Relaxed structures from a DFT study of an Al vacancy near the interface of pseudomorphic Al0.25Ga0.75N on GaN(0001)

They can include metastable forms and reference structures, such as a clean host or a free molecule. Learned potentials proposed many of the starting structures, and made any amorphous part.

A periodic cell (Al19Ga140N160, charge +3), relaxed in HSE06:
319
Lattice="12.7344 0 0 0 11.0283 0 0 0 25.7721" pbc="T T T"
N 0.002 1.844 0.72
N 3.183 1.842 0.676
N 6.366 1.843 0.718
N 9.553 1.841 0.675
N 1.591 4.597 0.719
N 4.776 4.597 0.718
N 7.957 4.598 0.719
N 11.147 4.598 0.719
N 0.001 7.358 0.675
N 3.184 7.359 0.719
N 6.367 7.355 0.674
N 9.551 7.358 0.72
N 1.594 10.114 0.721
N 4.773 10.113 0.719
N 7.961 10.112 0.719
N 11.143 10.113 0.72
Ga 1.597 0.926 1.346
Ga 4.77 0.926 1.344
Ga 7.964 0.925 1.34
Ga 11.139 0.926 1.343
Ga 3.184 3.674 1.344
Ga 9.551 3.674 1.341
Ga 1.587 6.439 1.341
Ga 4.78 6.439 1.341
Ga 7.954 6.439 1.342
Ga 11.148 6.439 1.341
Ga 0.001 9.188 1.344
Ga 6.367 9.187 1.34
Ga 0 3.679 1.357
Ga 6.367 3.68 1.353
Ga 3.183 9.194 1.357
Ga 9.551 9.193 1.353
N 1.592 0.918 3.307
N 4.771 0.919 3.302
N 7.959 0.918 3.297
N 11.141 0.919 3.303
N 3.182 3.67 3.303
N 6.365 3.675 3.305
N 9.548 3.673 3.298
N 12.733 3.673 3.312
N 1.589 6.431 3.299
N 4.775 6.431 3.298
N 7.955 6.432 3.299
N 11.143 6.432 3.3
N 0 9.186 3.304
N 3.18 9.187 3.312
N 6.366 9.184 3.297
N 9.549 9.188 3.305
Ga -0.001 1.835 3.934
Ga 3.183 1.835 3.936
Ga 6.367 1.837 3.925
Ga 9.547 1.837 3.928
Ga 1.591 4.594 3.927
Ga 4.775 4.593 3.927
Ga 7.957 4.594 3.928
Ga 11.138 4.594 3.927
Ga 3.183 7.345 3.928
Ga 6.365 7.348 3.931
Ga 9.548 7.349 3.926
Ga 12.733 7.347 3.93
Ga 1.59 10.107 3.932
Ga 4.777 10.105 3.924
Ga 7.956 10.107 3.925
Ga 11.14 10.106 3.925
N -0.001 1.831 5.909
N 3.18 1.83 5.907
N 6.367 1.833 5.888
N 9.546 1.832 5.889
N 1.59 4.589 5.893
N 4.772 4.587 5.89
N 7.953 4.587 5.891
N 11.137 4.588 5.892
N 3.182 7.337 5.894
N 6.362 7.341 5.893
N 9.545 7.344 5.889
N 12.732 7.34 5.894
N 1.589 10.103 5.906
N 4.776 10.098 5.886
N 7.955 10.102 5.886
N 11.137 10.101 5.889
Ga 1.591 0.911 6.517
Ga 4.784 0.906 6.502
Ga 7.954 0.909 6.509
Ga 11.13 0.908 6.502
Ga 3.183 3.676 6.508
Ga 6.362 3.669 6.517
Ga 9.542 3.669 6.511
Ga 12.73 3.679 6.507
Ga 1.59 6.424 6.517
Ga 4.775 6.419 6.519
Ga 7.954 6.423 6.514
Ga 11.134 6.426 6.51
Ga 3.19 9.174 6.501
Ga 6.368 9.178 6.511
Ga 9.542 9.181 6.509
Ga 12.723 9.177 6.501
N 1.59 0.905 8.538
N 4.787 0.898 8.466
N 7.954 0.903 8.473
N 11.127 0.904 8.476
N 3.179 3.671 8.483
N 6.354 3.666 8.489
N 9.54 3.665 8.479
N 12.729 3.68 8.489
N 1.588 6.414 8.492
N 4.772 6.407 8.492
N 7.953 6.419 8.479
N 11.131 6.423 8.479
N 3.19 9.163 8.473
N 6.366 9.17 8.474
N 9.544 9.179 8.479
N 12.719 9.168 8.476
Ga 12.692 1.848 9.044
Ga 1.59 10.046 9.038
Ga 3.232 1.841 9.052
Ga 6.373 1.824 9.103
Ga 9.532 1.828 9.094
Ga 1.595 4.582 9.113
Ga 4.768 4.577 9.126
Ga 7.948 4.585 9.104
Ga 11.12 4.592 9.095
Ga 3.187 7.325 9.101
Ga 6.364 7.336 9.103
Ga 9.537 7.342 9.098
Ga 12.723 7.328 9.092
Ga 4.784 10.091 9.095
Ga 7.95 10.096 9.1
Ga 11.129 10.094 9.091
N 4.777 10.08 11.049
N 3.209 1.81 11.063
N 6.368 1.824 11.055
N 9.547 1.827 11.062
N 12.718 1.835 11.078
N 4.731 4.547 11.126
N 1.601 4.566 11.111
N 7.944 4.581 11.073
N 11.126 4.588 11.068
N 3.181 7.324 11.075
N 6.354 7.321 11.069
N 9.538 7.341 11.067
N 12.729 7.334 11.066
N 1.588 10.066 11.068
N 7.948 10.095 11.067
N 11.14 10.1 11.069
Ga 1.599 0.899 11.231
Ga 7.947 0.904 11.694
Ga 11.117 0.903 11.672
Ga 3.158 3.598 11.736
Ga 6.36 3.646 11.695
Ga 9.531 3.662 11.687
Ga 12.714 3.688 11.667
Ga 1.588 6.425 11.687
Ga 4.773 6.4 11.7
Ga 7.948 6.417 11.698
Ga 11.123 6.429 11.681
Ga 3.211 9.163 11.66
Ga 6.364 9.162 11.699
Ga 9.534 9.178 11.681
Ga 12.712 9.167 11.667
Ga 4.807 0.875 11.751
N 4.874 0.843 13.623
N 12.703 3.725 13.634
N 3.215 9.159 13.626
N 9.557 9.194 13.639
N 8.013 0.92 13.659
N 11.115 0.934 13.653
N 9.542 3.635 13.663
N 6.357 3.652 13.656
N 4.797 6.389 13.677
N 7.93 6.428 13.668
N 1.556 6.471 13.668
N 11.151 6.467 13.654
N 6.38 9.099 13.665
N 12.722 9.161 13.651
N 3.103 3.532 13.859
Ga 6.345 1.796 14.247
Al 9.504 1.841 14.262
Ga 4.823 4.561 14.347
Ga 7.944 4.583 14.286
Ga 1.485 4.683 14.34
Ga 11.068 4.652 14.286
Ga 3.222 7.304 14.292
Al 6.375 7.323 14.265
Al 12.693 7.336 14.265
Ga 9.523 7.366 14.282
Ga 4.816 10.13 14.251
Ga 7.947 10.1 14.265
Ga 11.118 10.109 14.296
Ga 12.421 2.049 14.389
Ga 1.618 9.733 14.371
N 2.698 2.354 14.494
N 2.853 2.227 15.735
N 6.386 1.898 16.232
N 9.563 1.862 16.156
N 12.694 1.917 16.241
N 7.932 4.584 16.242
N 11.163 4.607 16.235
N 3.186 7.419 16.241
N 6.377 7.354 16.162
N 9.547 7.404 16.237
N 12.725 7.4 16.154
N 1.637 10.128 16.21
N 4.758 10.091 16.231
N 7.992 10.108 16.233
N 11.109 10.117 16.239
N 4.837 4.624 16.274
N 1.518 4.664 16.262
Ga 1.542 0.948 16.774
Al 9.543 9.199 16.85
Ga 5.059 0.78 16.93
Ga 8.011 0.932 16.853
Ga 11.096 0.925 16.887
Al 6.386 3.696 16.873
Ga 9.546 3.69 16.865
Al 12.712 3.744 16.888
Ga 3.187 3.865 16.863
Ga 7.961 6.44 16.859
Ga 1.567 6.518 16.879
Ga 4.804 6.487 16.878
Ga 11.136 6.468 16.863
Al 3.216 9.208 16.871
Ga 6.411 9.155 16.853
Ga 12.695 9.204 16.878
N 1.649 0.976 18.704
N -0.001 3.702 18.746
N 6.374 3.694 18.747
N 3.187 9.213 18.735
N 9.557 9.21 18.733
N 4.752 0.956 18.781
N 8 0.956 18.799
N 11.118 0.957 18.811
N 3.185 3.66 18.767
N 9.556 3.657 18.807
N 1.561 6.482 18.812
N 4.808 6.476 18.814
N 7.931 6.469 18.805
N 11.181 6.476 18.804
N 0.009 9.183 18.802
N 6.372 9.17 18.799
Ga 0.008 1.871 19.414
Al 3.189 1.866 19.392
Ga 6.397 1.881 19.444
Al 9.556 1.861 19.432
Ga 1.581 4.62 19.431
Ga 4.796 4.615 19.43
Ga 7.962 4.614 19.434
Ga 11.144 4.618 19.437
Al 0 7.376 19.433
Ga 3.186 7.38 19.439
Al 6.377 7.368 19.43
Ga 9.552 7.38 19.428
Ga 1.608 10.135 19.411
Ga 4.774 10.099 19.442
Ga 7.974 10.121 19.429
Ga 11.132 10.122 19.437
N 3.188 1.853 21.268
N 9.556 1.853 21.305
N 0.004 7.372 21.305
N 6.37 7.367 21.305
N 1.629 10.118 21.35
N 0.013 1.888 21.352
N 6.37 1.888 21.373
N 1.566 4.593 21.365
N 4.808 4.59 21.366
N 7.931 4.591 21.374
N 11.179 4.593 21.374
N 3.186 7.408 21.375
N 9.554 7.404 21.371
N 4.747 10.108 21.37
N 7.995 10.105 21.37
N 11.114 10.106 21.372
Ga 1.608 0.943 21.986
Ga 4.768 0.941 21.987
Ga 7.974 0.935 21.994
Ga 11.142 0.939 21.987
Al 0.004 3.69 21.983
Ga 3.187 3.679 21.985
Al 6.371 3.693 21.99
Ga 9.554 3.682 21.994
Ga 1.586 6.455 21.992
Ga 4.787 6.454 21.991
Ga 7.956 6.452 21.992
Ga 11.153 6.455 21.993
Ga 0.006 9.2 21.988
Al 3.184 9.208 21.987
Ga 6.374 9.194 21.993
Al 9.554 9.203 21.991
N 4.741 0.95 23.929
N 7.995 0.949 23.936
N 11.114 0.95 23.931
N 1.63 0.95 23.928
N 3.185 3.643 23.928
N 9.553 3.647 23.937
N 0.003 3.684 23.867
N 6.368 3.686 23.872
N 1.56 6.461 23.935
N 4.81 6.462 23.934
N 7.927 6.463 23.935
N 11.18 6.463 23.936
N 0.005 9.163 23.931
N 3.183 9.203 23.869
N 6.368 9.161 23.935
N 9.553 9.201 23.873
Ga 0.004 1.853 24.545
Ga 6.369 1.853 24.544
Ga 1.589 4.6 24.544
Ga 4.781 4.601 24.544
Ga 7.956 4.602 24.545
Ga 11.151 4.601 24.544
Ga 3.185 7.368 24.544
Ga 9.553 7.367 24.546
Ga 1.599 10.118 24.547
Ga 4.771 10.117 24.544
Ga 7.966 10.115 24.546
Ga 11.141 10.117 24.544
Al 3.185 1.847 24.554
Al 9.555 1.847 24.553
Al 0.002 7.363 24.553
Al 6.369 7.361 24.553

A periodic cell (Al19Ga140N160, charge +2, net moment 1 μB), relaxed in HSE06:
319
Lattice="12.7344 0 0 0 11.0283 0 0 0 25.7721" pbc="T T T"
N -0.001 1.841 0.713
N 3.181 1.839 0.67
N 6.364 1.841 0.715
N 9.549 1.838 0.669
N 1.589 4.594 0.713
N 4.775 4.595 0.715
N 7.954 4.594 0.715
N 11.144 4.594 0.713
N -0.001 7.353 0.668
N 3.181 7.356 0.713
N 6.364 7.353 0.671
N 9.549 7.354 0.715
N 1.592 10.109 0.714
N 4.77 10.11 0.715
N 7.957 10.109 0.714
N 11.139 10.108 0.713
Ga 1.594 0.922 1.34
Ga 4.767 0.922 1.341
Ga 7.96 0.922 1.339
Ga 11.135 0.922 1.338
Ga 3.181 3.671 1.341
Ga 9.548 3.671 1.338
Ga 1.585 6.436 1.339
Ga 4.777 6.437 1.341
Ga 7.95 6.436 1.339
Ga 11.146 6.436 1.338
Ga 6.363 9.185 1.34
Ga 12.732 9.184 1.338
Ga 6.364 3.676 1.354
Ga 12.733 3.676 1.351
Ga 3.181 9.19 1.353
Ga 9.547 9.191 1.351
N 1.585 0.916 3.302
N 4.763 0.917 3.302
N 7.949 0.917 3.3
N 11.131 0.917 3.299
N 3.175 3.67 3.302
N 6.357 3.673 3.31
N 9.541 3.671 3.3
N 12.727 3.673 3.307
N 1.583 6.43 3.301
N 4.768 6.43 3.303
N 7.946 6.431 3.3
N 11.136 6.43 3.298
N 3.175 9.186 3.31
N 6.356 9.185 3.302
N 9.54 9.188 3.307
N 12.726 9.184 3.299
Ga 3.174 1.834 3.937
Ga 6.356 1.834 3.935
Ga 9.539 1.834 3.934
Ga 12.724 1.834 3.93
Ga 1.585 4.591 3.934
Ga 4.765 4.592 3.937
Ga 7.949 4.592 3.933
Ga 11.133 4.591 3.93
Ga 3.175 7.347 3.937
Ga 6.356 7.35 3.938
Ga 9.541 7.347 3.929
Ga 12.726 7.346 3.934
Ga 1.581 10.104 3.932
Ga 4.766 10.107 3.935
Ga 7.947 10.107 3.933
Ga 11.133 10.105 3.929
N 3.166 1.831 5.903
N 6.346 1.833 5.903
N 9.53 1.83 5.897
N 12.717 1.831 5.896
N 1.581 4.585 5.901
N 4.759 4.587 5.905
N 7.942 4.589 5.899
N 11.13 4.586 5.895
N 3.17 7.345 5.905
N 6.349 7.348 5.903
N 9.536 7.344 5.892
N 12.723 7.341 5.897
N 1.577 10.099 5.897
N 4.758 10.106 5.903
N 7.938 10.104 5.898
N 11.127 10.101 5.892
Ga 1.571 0.908 6.516
Ga 4.756 0.914 6.53
Ga 7.937 0.913 6.525
Ga 11.123 0.91 6.516
Ga 3.169 3.666 6.53
Ga 6.351 3.67 6.53
Ga 9.535 3.67 6.519
Ga 12.721 3.669 6.524
Ga 1.579 6.422 6.527
Ga 4.761 6.424 6.532
Ga 7.943 6.428 6.522
Ga 11.127 6.424 6.518
Ga 3.169 9.184 6.528
Ga 6.347 9.186 6.529
Ga 9.532 9.182 6.517
Ga 12.716 9.179 6.518
N 1.559 0.9 8.484
N 4.742 0.917 8.508
N 7.924 0.913 8.495
N 11.113 0.906 8.482
N 3.167 3.653 8.508
N 6.346 3.668 8.507
N 9.532 3.668 8.484
N 12.724 3.664 8.5
N 1.579 6.411 8.499
N 4.756 6.417 8.504
N 7.936 6.429 8.488
N 11.123 6.42 8.483
N 3.165 9.184 8.506
N 6.334 9.188 8.501
N 9.522 9.18 8.483
N 12.71 9.171 8.484
Ga 3.135 1.813 9.111
Ga 6.337 1.83 9.126
Ga 9.522 1.83 9.102
Ga 12.703 1.819 9.102
Ga 1.584 4.576 9.128
Ga 4.753 4.581 9.129
Ga 7.946 4.593 9.11
Ga 11.124 4.584 9.108
Ga 3.165 7.341 9.118
Ga 6.348 7.347 9.116
Ga 9.533 7.341 9.107
Ga 12.716 7.331 9.106
Ga 1.559 10.094 9.104
Ga 4.751 10.113 9.13
Ga 7.934 10.102 9.113
Ga 11.116 10.094 9.1
N 3.083 1.785 11.116
N 6.309 1.832 11.12
N 9.508 1.83 11.066
N 12.688 1.81 11.076
N 1.611 4.553 11.126
N 4.739 4.568 11.124
N 7.949 4.598 11.076
N 11.134 4.575 11.075
N 3.166 7.345 11.089
N 9.538 7.336 11.073
N 12.726 7.313 11.071
N 6.34 7.357 11.085
N 1.546 10.082 11.079
N 4.74 10.147 11.13
N 7.925 10.105 11.08
N 11.113 10.087 11.064
Ga 1.49 0.861 11.748
Ga 7.926 0.912 11.703
Ga 11.086 0.893 11.688
Ga 4.692 0.964 11.718
Ga 3.182 3.591 11.718
Ga 6.37 3.684 11.702
Ga 9.538 3.665 11.699
Ga 12.719 3.65 11.685
Ga 1.583 6.407 11.71
Ga 4.756 6.429 11.708
Ga 7.942 6.439 11.705
Ga 11.127 6.412 11.703
Ga 12.688 9.147 11.69
Ga 3.15 9.186 11.69
Ga 6.335 9.2 11.713
Ga 9.519 9.175 11.688
N 11.071 0.903 13.649
N 0.043 3.592 13.638
N 3.124 9.244 13.644
N 9.512 9.181 13.639
N 7.954 0.944 13.671
N 9.562 3.636 13.664
N 6.414 3.717 13.652
N 1.589 6.369 13.681
N 11.175 6.415 13.668
N 4.784 6.46 13.677
N 7.915 6.481 13.669
N 12.696 9.105 13.652
N 6.294 9.227 13.684
N 4.569 1.217 13.834
N 3.341 3.362 13.834
Ga 0.014 1.722 14.205
Ga 1.496 10.166 14.208
Al 9.546 1.838 14.267
Ga 6.435 1.928 14.329
Ga 1.582 4.512 14.326
Ga 4.882 4.638 14.329
Ga 8.005 4.634 14.293
Ga 11.164 4.558 14.281
Al 0.002 7.308 14.267
Ga 9.555 7.349 14.284
Ga 3.161 7.366 14.293
Al 6.355 7.39 14.273
Ga 4.686 10.137 14.33
Ga 7.94 10.116 14.294
Ga 11.108 10.078 14.269
N 3.602 2.087 14.441
N 3.362 1.948 15.825
N 9.576 1.848 16.157
N 0.037 1.869 16.169
N 1.59 4.575 16.243
N 7.963 4.6 16.241
N 11.203 4.574 16.229
N 0.019 7.351 16.155
N 3.192 7.409 16.236
N 6.381 7.38 16.161
N 9.569 7.393 16.235
N 1.632 10.12 16.172
N 4.747 10.121 16.246
N 8 10.106 16.241
N 11.121 10.093 16.222
N 6.422 1.91 16.254
N 4.86 4.621 16.253
Ga 1.572 0.906 16.778
Ga 4.856 0.935 16.817
Ga 11.15 0.919 16.829
Al 0.018 3.671 16.831
Ga 3.235 3.745 16.817
Ga 11.163 6.438 16.845
Ga -0.001 9.182 16.828
Al 3.182 9.209 16.834
Al 9.562 9.193 16.843
Ga 8.012 0.929 16.864
Al 6.417 3.711 16.872
Ga 9.578 3.677 16.852
Ga 1.596 6.454 16.851
Ga 4.804 6.486 16.863
Ga 7.97 6.459 16.854
Ga 6.388 9.197 16.857
N 1.669 0.963 18.714
N 4.752 0.964 18.748
N 3.21 3.637 18.747
N 0.019 3.678 18.711
N 6.391 3.694 18.743
N 3.191 9.204 18.713
N 9.564 9.2 18.728
N 8.011 0.948 18.803
N 11.136 0.947 18.778
N 9.57 3.649 18.798
N 1.576 6.456 18.792
N 4.819 6.469 18.802
N 7.939 6.467 18.801
N 11.191 6.459 18.793
N 0.02 9.166 18.776
N 6.376 9.17 18.798
Al 9.574 1.849 19.41
Ga 0.022 1.856 19.393
Al 3.207 1.853 19.393
Ga 6.39 1.863 19.411
Ga 1.6 4.594 19.397
Ga 4.804 4.606 19.411
Ga 7.978 4.609 19.423
Ga 11.169 4.6 19.41
Al 0.014 7.361 19.404
Ga 3.193 7.374 19.414
Al 6.382 7.367 19.418
Ga 9.567 7.37 19.415
Ga 1.614 10.119 19.392
Ga 4.776 10.12 19.4
Ga 7.982 10.114 19.419
Ga 11.151 10.113 19.405
N 3.195 1.847 21.271
N 9.566 1.845 21.292
N 0.019 1.878 21.34
N 1.575 4.58 21.345
N 0.012 7.362 21.286
N 6.376 7.362 21.298
N 1.634 10.107 21.34
N 4.75 10.105 21.348
N 6.375 1.881 21.356
N 4.814 4.584 21.355
N 7.94 4.585 21.368
N 11.191 4.582 21.358
N 3.192 7.401 21.359
N 9.563 7.396 21.363
N 8.001 10.098 21.364
N 11.122 10.098 21.354
Ga 1.613 0.933 21.972
Ga 4.777 0.933 21.974
Ga 7.979 0.931 21.975
Ga 11.149 0.929 21.971
Al 0.014 3.681 21.967
Ga 3.194 3.674 21.973
Al 6.377 3.684 21.974
Ga 9.565 3.674 21.977
Ga 1.593 6.444 21.97
Ga 4.791 6.447 21.976
Ga 7.962 6.447 21.981
Ga 11.162 6.445 21.974
Ga 0.011 9.19 21.969
Al 3.191 9.203 21.968
Ga 6.374 9.192 21.975
Al 9.562 9.197 21.975
N 1.632 0.944 23.921
N 4.744 0.944 23.923
N 7.997 0.944 23.925
N 11.116 0.944 23.922
N 3.188 3.639 23.922
N 9.556 3.641 23.927
N 0.007 3.678 23.857
N 6.37 3.681 23.863
N 1.562 6.455 23.921
N 4.812 6.457 23.926
N 7.929 6.458 23.93
N 11.182 6.457 23.925
N 0.007 9.156 23.921
N 3.187 9.197 23.858
N 6.369 9.157 23.926
N 9.556 9.195 23.864
Ga 0.005 1.847 24.534
Al 3.187 1.842 24.544
Ga 6.371 1.848 24.535
Al 9.556 1.842 24.542
Ga 1.591 4.596 24.533
Ga 4.784 4.596 24.536
Ga 7.958 4.596 24.535
Ga 11.153 4.596 24.533
Al 0.005 7.356 24.541
Ga 3.186 7.362 24.532
Al 6.37 7.357 24.544
Ga 9.556 7.362 24.536
Ga 1.601 10.111 24.534
Ga 4.773 10.112 24.535
Ga 7.967 10.111 24.534
Ga 11.143 10.111 24.533

A periodic cell (Al19Ga140N160, charge +2, net moment 1 μB), relaxed in HSE06:
319
Lattice="12.7344 0 0 0 11.0283 0 0 0 25.7721" pbc="T T T"
N 3.181 1.84 0.672
N 6.364 1.842 0.715
N 9.548 1.84 0.671
N 12.733 1.842 0.717
N 1.588 4.596 0.717
N 4.774 4.595 0.715
N 7.954 4.595 0.715
N 11.143 4.595 0.717
N 3.181 7.357 0.716
N 6.364 7.355 0.67
N 9.549 7.356 0.716
N 12.733 7.354 0.674
N 1.592 10.111 0.715
N 4.77 10.111 0.714
N 7.958 10.111 0.714
N 11.139 10.111 0.716
Ga 1.595 0.924 1.344
Ga 4.768 0.924 1.343
Ga 7.962 0.924 1.341
Ga 11.136 0.924 1.343
Ga 3.182 3.672 1.344
Ga 9.549 3.672 1.341
Ga 1.585 6.438 1.344
Ga 4.778 6.439 1.341
Ga 7.952 6.438 1.34
Ga 11.146 6.438 1.343
Ga 6.365 9.188 1.341
Ga 12.733 9.188 1.343
Ga 6.365 3.678 1.354
Ga 12.733 3.678 1.357
Ga 3.182 9.194 1.356
Ga 9.549 9.193 1.353
N 1.598 0.927 3.301
N 4.777 0.927 3.3
N 7.965 0.927 3.299
N 11.147 0.926 3.301
N 0.005 3.681 3.31
N 3.187 3.68 3.301
N 6.37 3.682 3.307
N 9.556 3.68 3.299
N 1.593 6.44 3.302
N 4.78 6.44 3.298
N 7.961 6.44 3.297
N 11.149 6.44 3.3
N 0.005 9.195 3.301
N 3.186 9.198 3.309
N 6.37 9.195 3.298
N 9.556 9.197 3.306
Ga 0.006 1.843 3.938
Ga 3.188 1.844 3.939
Ga 6.372 1.843 3.933
Ga 9.557 1.844 3.936
Ga 1.596 4.602 3.936
Ga 4.778 4.602 3.932
Ga 7.965 4.602 3.93
Ga 11.147 4.601 3.935
Ga 0.004 7.36 3.938
Ga 3.187 7.358 3.933
Ga 6.372 7.358 3.932
Ga 9.556 7.358 3.931
Ga 1.595 10.118 3.936
Ga 4.78 10.117 3.934
Ga 7.963 10.116 3.929
Ga 11.149 10.117 3.935
N 0.015 1.847 5.902
N 3.194 1.849 5.901
N 6.377 1.847 5.896
N 9.566 1.847 5.896
N 1.601 4.604 5.9
N 4.783 4.606 5.893
N 7.971 4.604 5.89
N 11.156 4.604 5.897
N 0.01 7.366 5.9
N 3.191 7.364 5.895
N 6.377 7.361 5.891
N 9.562 7.361 5.891
N 1.601 10.125 5.9
N 4.784 10.121 5.897
N 7.971 10.119 5.889
N 11.155 10.121 5.898
Ga 1.606 0.932 6.534
Ga 4.785 0.931 6.526
Ga 7.973 0.928 6.516
Ga 11.158 0.93 6.528
Ga 0.011 3.684 6.53
Ga 3.194 3.688 6.522
Ga 6.379 3.688 6.516
Ga 9.562 3.686 6.521
Ga 1.601 6.444 6.522
Ga 4.785 6.445 6.516
Ga 7.971 6.442 6.516
Ga 11.153 6.443 6.521
Ga 0.012 9.204 6.528
Ga 3.19 9.203 6.522
Ga 6.379 9.201 6.514
Ga 9.562 9.2 6.519
N 1.62 0.941 8.511
N 4.788 0.937 8.498
N 7.982 0.93 8.478
N 11.171 0.935 8.498
N 0.019 3.683 8.505
N 3.199 3.693 8.493
N 6.381 3.693 8.482
N 9.568 3.688 8.484
N 1.604 6.445 8.488
N 4.787 6.449 8.481
N 7.975 6.444 8.478
N 11.159 6.444 8.486
N 0.022 9.211 8.498
N 3.19 9.207 8.491
N 6.384 9.204 8.475
N 9.569 9.203 8.484
Ga 0.027 1.846 9.134
Ga 3.208 1.868 9.125
Ga 6.395 1.853 9.094
Ga 9.572 1.851 9.107
Ga 1.609 4.612 9.111
Ga 4.791 4.614 9.1
Ga 7.978 4.609 9.104
Ga 11.157 4.608 9.112
Ga 0.012 7.369 9.106
Ga 3.196 7.367 9.104
Ga 6.385 7.365 9.096
Ga 9.565 7.363 9.105
Ga 1.609 10.133 9.129
Ga 4.793 10.116 9.097
Ga 7.975 10.122 9.104
Ga 11.157 10.123 9.113
N 0.055 1.838 11.13
N 9.585 1.849 11.071
N 3.229 1.9 11.142
N 6.404 1.855 11.054
N 1.613 4.619 11.092
N 4.794 4.624 11.077
N 7.981 4.605 11.072
N 11.165 4.604 11.082
N 0.013 7.377 11.07
N 3.195 7.371 11.07
N 6.388 7.365 11.057
N 9.566 7.36 11.07
N 4.793 10.115 11.057
N 7.975 10.123 11.069
N 11.161 10.126 11.081
N 1.613 10.16 11.125
Ga 4.819 0.928 11.659
Ga 7.99 0.931 11.691
Ga 11.167 0.929 11.708
Ga 1.671 0.965 11.744
Ga 0.019 3.69 11.699
Ga 3.211 3.747 11.739
Ga 6.387 3.688 11.675
Ga 9.569 3.684 11.701
Ga 7.973 6.443 11.693
Ga 11.156 6.448 11.695
Ga 1.6 6.468 11.695
Ga 4.797 6.469 11.688
Ga 0.011 9.21 11.702
Ga 3.205 9.205 11.688
Ga 6.388 9.197 11.69
Ga 9.564 9.199 11.689
N 5.018 0.764 13.571
N 6.32 3.687 13.634
N 3.185 9.191 13.649
N 9.561 9.192 13.644
N 8.025 0.941 13.66
N 11.151 0.943 13.681
N 9.563 3.645 13.671
N 0.067 3.681 13.66
N 7.94 6.441 13.66
N 1.562 6.479 13.662
N 4.81 6.47 13.655
N 11.176 6.451 13.662
N 6.398 9.124 13.659
N -0.001 9.166 13.674
N 1.737 0.979 13.879
Ga 1.693 4.614 14.212
Ga 4.681 4.597 14.195
Al 9.566 1.844 14.267
Ga 6.418 1.867 14.27
Ga 7.949 4.598 14.272
Ga 11.158 4.607 14.282
Ga 3.192 7.348 14.272
Al 6.387 7.333 14.258
Al 12.722 7.345 14.265
Ga 9.551 7.352 14.278
Ga 1.591 9.995 14.345
Ga 4.801 10.027 14.283
Ga 7.969 10.108 14.273
Ga 11.135 10.109 14.295
Ga 12.69 1.889 14.352
N 2.872 1.453 14.509
N 2.946 1.51 15.771
N 9.522 1.833 16.161
N 6.341 1.873 16.217
N 1.559 4.55 16.193
N 4.777 4.554 16.179
N 7.909 4.567 16.228
N 11.163 4.566 16.235
N 6.362 7.338 16.156
N 12.707 7.324 16.159
N 3.173 7.368 16.232
N 9.537 7.377 16.236
N 4.721 10.061 16.231
N 7.97 10.087 16.233
N 11.089 10.081 16.248
N 12.668 1.869 16.275
N 1.577 10.011 16.269
Ga 4.829 0.86 16.798
Ga 7.955 0.91 16.846
Al 6.354 3.672 16.825
Ga 9.533 3.662 16.845
Ga 7.946 6.424 16.848
Ga 1.558 6.453 16.839
Ga 4.785 6.453 16.834
Ga 6.372 9.16 16.849
Al 9.527 9.176 16.845
Ga 1.427 0.814 16.863
Ga 11.069 0.904 16.873
Al 12.709 3.672 16.853
Ga 3.172 3.902 16.913
Ga 11.121 6.419 16.853
Ga 12.673 9.131 16.873
Al 3.166 9.158 16.864
N 4.699 0.94 18.727
N 6.344 3.672 18.71
N 12.72 3.672 18.732
N 3.164 9.174 18.738
N 9.529 9.182 18.732
N 1.601 0.924 18.772
N 7.963 0.932 18.793
N 11.084 0.927 18.813
N 3.164 3.623 18.778
N 9.533 3.63 18.795
N 1.543 6.436 18.788
N 4.791 6.434 18.784
N 7.91 6.444 18.796
N 11.156 6.442 18.802
N 6.346 9.146 18.794
N 12.709 9.137 18.813
Al 3.156 1.819 19.395
Ga 6.344 1.845 19.397
Al 9.524 1.834 19.418
Ga 12.703 1.843 19.42
Ga 1.546 4.589 19.434
Ga 4.789 4.588 19.428
Ga 7.938 4.585 19.411
Ga 11.125 4.585 19.42
Ga 3.169 7.343 19.419
Al 6.354 7.343 19.41
Al 12.713 7.337 19.421
Ga 9.533 7.353 19.419
Ga 1.577 10.081 19.423
Ga 4.747 10.094 19.404
Ga 7.948 10.098 19.417
Ga 11.109 10.093 19.428
N 3.167 1.832 21.272
N 9.533 1.833 21.298
N 6.344 1.869 21.344
N 6.35 7.346 21.291
N 12.724 7.343 21.3
N 4.728 10.093 21.349
N 12.721 1.869 21.362
N 1.549 4.569 21.366
N 4.791 4.569 21.361
N 7.91 4.57 21.359
N 11.161 4.569 21.366
N 3.171 7.382 21.362
N 9.537 7.383 21.366
N 1.609 10.086 21.363
N 7.976 10.086 21.363
N 11.095 10.084 21.372
Ga 1.585 0.918 21.98
Ga 4.751 0.92 21.976
Ga 7.948 0.918 21.976
Ga 11.117 0.918 21.982
Ga 3.17 3.657 21.981
Al 6.355 3.668 21.977
Ga 9.535 3.662 21.981
Al 12.718 3.67 21.984
Ga 1.572 6.434 21.988
Ga 4.771 6.435 21.983
Ga 7.937 6.432 21.978
Ga 11.136 6.432 21.983
Al 3.171 9.186 21.975
Ga 6.353 9.178 21.975
Al 9.535 9.184 21.983
Ga 12.719 9.174 21.984
N 1.619 0.938 23.926
N 4.731 0.938 23.922
N 7.981 0.938 23.925
N 11.1 0.938 23.929
N 3.175 3.632 23.926
N 9.541 3.636 23.929
N 6.357 3.672 23.862
N 12.727 3.674 23.868
N 1.551 6.45 23.932
N 4.801 6.45 23.928
N 7.915 6.45 23.927
N 11.169 6.451 23.931
N 6.356 9.15 23.924
N 12.727 9.149 23.93
N 3.176 9.188 23.862
N 9.541 9.188 23.869
Al 3.176 1.836 24.549
Ga 6.358 1.841 24.539
Al 9.542 1.837 24.546
Ga 12.726 1.841 24.541
Ga 1.579 4.59 24.542
Ga 4.773 4.59 24.539
Ga 7.946 4.591 24.538
Ga 11.139 4.591 24.541
Ga 3.176 7.357 24.541
Al 6.36 7.351 24.546
Ga 9.542 7.356 24.54
Ga 1.589 10.105 24.539
Ga 4.762 10.105 24.538
Ga 7.954 10.106 24.537
Ga 11.13 10.105 24.54
Al 12.727 7.351 24.55
